the gas-phase reaction ZnH(SH) → ZnH + SH
functional: PBE0-D3(BJ)
remark: not checked against measurements
bond dissociation enthalpy at 298 K: 354.7 kJ mol⁻¹
ΔS_rxn at 298 K and 1 bar: 131 J/(mol K)

gas-phase dissociation RuMe(CO)2⁺ → RuMe(CO)⁺ + CO
functional: ωB97M-V//ωB97X-D3(BJ)
remark: not checked against measurements
dissociation energy at 0 K: 1.81 eV

surface reaction CH3CH(CH)CH3* → CH3CH(C)CH3* + H* on the Al-terminated γ-TiAl(110) surface
functional: r²SCAN+rVV10//rev-vdW-DF2
remark: not checked against measurements; the slab's lower magnetic state isn't used
reaction energy E_rxn, non-interacting separate adsorbates: -0.46 eV

underdense amorphous InGaZnO4 of density 4.75 g/cm³, O atom (bonded to 1 In, 1 Ga and 1 Zn; to 1 In, 1 Ga and 2 Zn without the defect; 1.73 Å from the defect) at interstitial H (charge -1; as a hydroxyl; nearest metals Zn at 2.4 Å, Zn at 2.4 Å, Zn at 2.5 Å, Zn at 2.5 Å and Ga at 2.6 Å)
functional: LAK on r²SCAN geometries
remark: such values missed their lab check; a learned potential made the glass; it may ionize in a larger cell; metals trap two of the electrons, and in HSE06 such forms are almost never as stable as charge +1
¹⁷O NMR quadrupolar coupling parameter C_Q: -3.35 MHz

SiO2/Si0.25Ge0.75(001) stack (unstrained substrate), Ge atom (bonded to 1 H at 1.53 Å, 2 Si at 2.37 to 2.43 Å and 1 Ge at 2.45 Å; 1.4 Å into the Si0.25Ge0.75 from the interface) in a stack
functional: PBEsol ΔSCF on HSE06 geometries
remark: atoms' shifts narrowly missed their lab check; one small model of the interface; the alloy is an ordered stand-in
ΔBE(Ge 2p) vs. the Si0.25Ge0.75 interior mean: -0.15 eV
initial-state contribution to the Ge 2p core-level shift relative to the mean line inside the Si0.25Ge0.75: -0.31 eV
total minus initial-state Ge 2p core-level shift (both relative to the mean line inside the Si0.25Ge0.75): 0.16 eV

w-Al0.67Sc0.33N with Zn at 6.25% of the metal sites and charge-balancing vacancies at 2.08% of the N sites, unstressed single-domain crystal, disorder represented by a single Al29Sc16Zn3N47 quasirandom cell
functional: HSE06
remark: not checked against measurements
C11: 289 GPa
C12: 139 GPa
C13: 125 GPa
C33: 196 GPa
C44: 93 GPa

amorphous oxide of Ga and Zn in the atomic ratio 1:2, O atom (neighbours Zn at 1.95 Å (which has 4 O), Zn at 1.96 Å (3 O), Zn at 1.97 Å (4 O), Zn at 2.00 Å (4 O); 3.31 Å from the defect) at an O vacancy (charge +1; the missing O was bonded to 4 Zn; nearest metals Zn at 1.7 Å, Zn at 2.1 Å, Zn at 2.1 Å, Zn at 2.6 Å and Zn at 3.2 Å)
functional: HSE06 on r²SCAN geometries
remark: not checked against measurements; a learned potential made the glass; this form is never the stable one in HSE06
isotropic hyperfine interaction constant of the ¹⁷O nucleus: -43.9 MHz
¹⁷O hyperfine coupling A_xx (smallest-magnitude principal value): -37.0 MHz
¹⁷O HFC tensor principal value of intermediate magnitude: -37.3 MHz
principal value of A(¹⁷O) with the largest magnitude: -57.5 MHz

third transition state for NH3-assisted hydrolysis of the Si–N bond in the silicon nitride cluster model SiF3-NHSiH3 in aqueous solution, 3 further explicit waters, etchant at 1 mol/L, associative path; at this point: H transfer
functional: ωB97M-V/SMD//B3LYP-D4
Wiberg bond index (WBI) for the Si-N bond to the departing group: 0.57
IAO charge on the central Si atom: 1.99 e
IAO charge q(N) of the leaving atom: -1.03 e

β-Si3N4, antimony atom occupying a silicon lattice site, charge state -1, off-site Sb (interstitial–vacancy-like), free-carrier scattering neglected, defect concentration 1×10²⁰ cm⁻³
functional: HSE06 (partly with r²SCAN force constants) + T-matrix and Boltzmann transport
remark: the same calculation in r2SCAN missed its lab check on dopants that give free carriers; the defect's scattering is probably a little low; this method makes the pure crystal's conductivity far too high
average phonon-defect scattering rate at 2 THz: 3.7 ns⁻¹
average phonon-defect scattering rate at 3 THz: 100 ns⁻¹
average phonon-defect scattering rate at 4 THz: 190 ns⁻¹
average phonon-defect scattering rate at 6 THz: 140 ns⁻¹
average phonon-defect scattering rate at 8 THz: 190 ns⁻¹
average phonon-defect scattering rate at 12 THz: 160 ns⁻¹

Hf0.5Zr0.5O2:Sc (Pca2₁, 6.25% cation-site substitution, 1.56% of O sites vacant for charge balance), -2% biaxially strained (001) film, disorder represented by a single Hf15Zr15Sc2O63 SQS, concerted polarization flip along the tetragonal pathway
functional: r2SCAN
remark: the same calculation in r2SCAN+rVV10 missed its lab check; real films switch at far lower fields
intrinsic coercive field from the maximum slope of the switching path, forward: 11.7 MV/cm
intrinsic coercive field from max. dE/dP along the path, backward switching: 11.3 MV/cm

second intermediate in the aqueous cleavage of the Sn-O bond of Sn(OH)3-OIn(OH)2(H2O) (a cluster model of an oxide of In, Ga, Zn or Sn, such as IGZO or ITO) by H3PO4, 3 further explicit waters, etchant at 1 mol/L, a path on which the metal first binds the new group; at this point: with the bond whole and a new group other than water on the metal
functional: B3LYP-D4/C-PCM
Sn–O distance to the leaving group: 2.135 Å

hexafluoroacetylacetone (enol) adsorbed on hydroxylated wurtzite ZnO(10-10), with 3.0 terminal OH, 3.0 bridging OH and 3.0 H2O per nm², molecularly adsorbed at 0.75 per nm²
functional: r²SCAN+rVV10
remark: at best metastable, as a reacted form is lower in r2SCAN+rVV10
distortion energy of the surface on adsorption: 0.07 eV
E_def(adsorbate): 0.04 eV
interaction energy between the distorted adsorbate and distorted surface: -0.88 eV
nonlocal dispersion contribution to the adsorption energy: -0.46 eV

undoped tetragonal ZrO2 (P42/nmc) with charge-uncompensated vacancies on 1.56% of O sites, coherent with the polar phase's (111) plane at 0% biaxial strain, in its own energetically preferred orientation, Zr32O63 simulation cell
functional: r2SCAN
remark: not checked against measurements
short lattice constant of the pseudocubic cell: 5.090 Å
b_pc (a_pc ≤ b_pc ≤ c_pc): 5.091 Å
max(a_pc, b_pc, c_pc): 5.229 Å

H-covered Si(110) with one adatom bound to each topmost Si, etch step (*Si)(*SiH)SiCl2 + HCl(g) → (*Si)SiCl3 + *SiH2 (HCl breaking the Si-Si chain bond; once the site has reacted with 1 HCl), periodic slab with a lateral area of 1.25 nm²
functional: r²SCAN+rVV10
transition-state shift in the cell's outward dipole moment, referenced to the surface before the step: -0.37 e Å
Hirshfeld partial charge on the reacting chlorine in the transition state: -0.21 e
Hirshfeld partial charge on the reacting hydrogen in the transition state: -0.03 e
change in surface-normal dipole per cell with products adsorbed vs. the pre-reaction surface (outward positive): -0.17 e Å

CHCHC(a) → CHC(a) + CH(a) at the Si-terminated WSi2(112) surface, tetragonal polymorph
functional: r²SCAN+rVV10//rev-vdW-DF2
remark: the same calculation in rev-vdW-DF2 missed its lab check; a much lower path may exist
activation energy from the adsorbed reactant: 2.42 eV

TiN (space group Fm-3m), in tension along [111], other stresses relaxed
functional: r2SCAN
Ti-N bond length (most elongated bond of this type) under a tensile strain of 0%: 2.116 Å
Ti-N bond length (most elongated bond of this type) under a tensile strain of 1%: 2.119 Å
Ti-N bond length (most elongated bond of this type) under a tensile strain of 2.5%: 2.125 Å
Ti-N bond length (most elongated bond of this type) under a tensile strain of 5%: 2.136 Å
Ti-N bond length (most elongated bond of this type) under a tensile strain of 7.5%: 2.148 Å
Ti-N bond length (most elongated bond of this type) under a tensile strain of 10%: 2.161 Å

Hf(NMe2)4 adsorbed on bare Ni(111), coverage 1.20 per nm², intact
functional: r²SCAN+rVV10
remark: this method missed its lab check
E_slab+ads − E_slab − E_ads,free: -3.06 eV

amorphous form of Ga2O3, O atom (bonded to 3 Ga at 1.86 to 2.05 Å), quenched sample no. 3, free of defects
functional: HSE06 on r²SCAN geometries
remark: such values missed their lab check; a learned potential made the glass
¹⁷O NMR quadrupolar coupling parameter C_Q: 6.62 MHz

F⁺ elimination from PFCl⁺ in vacuum to yield PCl
functional: ωB97M-V//ωB97X-D3(BJ)
remark: not checked against measurements
dissociation energy at 0 K: 13.77 eV

amorphous In-Ga-Zn oxide (In:Ga:Zn = 4:2:3), O atom (bonded to 2 In and 2 Zn at 1.92 to 2.27 Å), defect-free, quenched sample 5
functional: HSE06 on r²SCAN geometries
remark: such values missed their lab check; a learned potential made the glass
¹⁷O NMR quadrupolar coupling parameter C_Q: 3.68 MHz

O3≡Si• dangling bond near the SiO2/Si0.5Ge0.5(001) interface, with the Si0.5Ge0.5 pseudomorphically strained to Si, 3.6 Å into the amorphous SiO2 from interface 2, total charge 0, reaction: Si• + HCl → Si-Cl + H
functional: r²SCAN+rVV10
remark: one path at one site in one model; an end point may not be fully relaxed; not checked against measurements
forward barrier height: 0.37 eV
reverse activation energy: 0.74 eV
reaction energy (negative = exothermic): -0.37 eV

adsorbed Cl atom on the bare (110) surface of InAs, θ = 0.64 nm⁻²
functional: r²SCAN+rVV10
remark: a self-trapped state could be lower; the gap nearly closes, so it's sensitive to the cell and method
shortest interfacial Cl-In bond, adsorbate Cl to substrate In: 2.40 Å

amorphous In-Ga-Zn oxide (In:Ga:Zn = 1:3:6), Zn atom (bonded to 4 O; 3.14 Å from the defect) at an O vacancy (charge 0; the missing O was bonded to 2 Ga and 1 Zn; nearest metals Ga at 1.3 Å, Ga at 1.7 Å, Zn at 2.3 Å, Ga at 3.1 Å and Zn at 3.1 Å)
functional: r2SCAN
remark: not checked against measurements; a learned potential made the glass; with the core hole its sign may differ
initial-state Zn 1s core-level binding energy shift relative to the Zn average in the defect-free film: 0.02 eV
change in the atom's initial-state Zn 1s binding energy on introducing the defect: -0.02 eV

elementary step SiCl2CH2CHCH2* → SiClCH2CHCH2* + Cl* on the Si-terminated (011) surface of MnP-type RhSi (axes b < a < c)
functional: rev-vdW-DF2
remark: this method missed its lab check; no saddle, as the path falls straight to the products
top of the proposed energy profile, referenced to the adsorbed reactant: 0.04 eV

dehydrated amorphous SiO2 with strained, exposed Si sites and 1.4 free OH/nm², F atom (in C4F6; bonded to C; F-C 1.31 Å; one of 2 alike) of reacted hexafluorobutadiene (inserted into a surface Si-O bond), θ = 0.69 nm⁻²
functional: PBEsol ΔSCF on r²SCAN+rVV10 geometries
remark: its lab check passed, but had no case like this; one small patch, and a learned potential made the glass; the surface is metastable, as it has a lower form; other products may be lower
F 1s core-level binding energy (CLBE, from the surface's pre-adsorption vacuum level, aligned to one measured peak): 694.14 eV

interstitial H defect in the near-interface region of an Al2O3/4H-SiC(0001) stack, 4.8 Å into the 4H-SiC from interface 2, the C face, (000-1), of 4H-SiC against Al2O3, bonded to 1 C + 1 Si at charge +1, bonded to 3 Si at charge -1
functional: HISS
remark: one site in one model; the same calculation in HSE06 missed its lab check
E_t − E_v (+1/-1), 4H-SiC: 2.13 eV

α-Al2O3 (space group R-3c, rhombohedral), interstitial iridium, spin-polarized, total moment 1 μB at charge state +2 and 0 μB at charge state +1
functional: DD-r²SCAN
remark: such values missed their lab check
spectral width of the emission at T = 0 K (e⁻ capture, initial q = +2): 0.62 eV
PL FWHM (0 K, hole capture, initial charge +1): 0.67 eV

zinc blende AlN co-doped with 16.7% Mg and 16.7% Si on the cation sites, fully relaxed Al32Mg8Si8N48 supercell, one special quasi-random structure
functional: r²SCAN+rVV10
remark: not checked against measurements
ΔE relative to wurtzite: 24.9 meV per formula unit

gas-phase dissociative electron attachment e⁻ + SiCl2(OiPr) → SiCl2⁻ + OiPr
functional: CCSD(T)//ωB97X-D3(BJ)
remark: not checked against measurements
thermodynamic threshold (T = 0 K): 2.01 eV

breaking of the germanium-germanium bond in Ge(GeH3)(OH)2-GeH3 (a molecular model of germanium) by liquid water, direct mechanism in pure water, no adduct, 3 extra explicit H2O, alternative to the lowest-energy path found
functional: ωB97M-V/SMD//B3LYP-D4
remark: this method missed its lab check; ωB97M-V's barriers for Ge and SiGe are far above those from measured etch rates
Gibbs free energy of activation ΔG‡ at 25 °C for the greatest climb from the reactants or any previously reached minimum: 137.7 kJ mol⁻¹

reaction Mo(Cp)* → Mo* + (Cp)* on Si-terminated Mo3Si(110)
functional: harmonic transition-state theory on rev-vdW-DF2
remark: this method missed its lab check on barriers
log₁₀ of the forward rate constant k_f (s⁻¹) at 200 °C: -13.6
log₁₀ of the forward rate constant k_f (s⁻¹) at 300 °C: -8.9
log₁₀ of the forward rate constant k_f (s⁻¹) at 400 °C: -5.6
log10 of the reverse rate constant in s⁻¹ at 300 °C, per site at unit coverages: 9.5

BaAs3 (space group C2/m), r2SCAN structure, axes c < b < a
functional: r²SCAN with spin–orbit coupling + Boltzmann transport with a constant mean free path
remark: not checked against measurements; without dispersion, so weakly bound layers or chains may lie too far apart; its Fermi surface is small, so slight doping could change this greatly; it has a gap, or nearly one, in some functional, so may be no metal
transverse orbital magnetoresistance Δρ/ρ at Bλ = 100 T nm (averaged over three axes): 5.2 %
transverse orbital magnetoresistance Δρ/ρ at Bλ = 1000 T nm (averaged over three axes): 260 %
longitudinal orbital magnetoresistance Δρ/ρ at Bℓ = 100 T nm, averaged over three axes: 0.78 %
longitudinal orbital magnetoresistance Δρ/ρ at Bℓ = 1000 T nm, averaged over three axes: 7.2 %